r2SCAN+rVV10 run on a free-standing (001) film of 6 cation layers cut from monoclinic (P21/c) ZrO2, 2×1 cell, bare (remark: not checked against measurements) finished: effective coordination number in cation layer 1 (counted from the surface, mean of both faces) = 4.8, effective coordination number in cation layer 2 (counted from the surface, mean of both faces) = 6.5, effective coordination number in cation layer 3 (counted from the surface, mean of both faces) = 6.6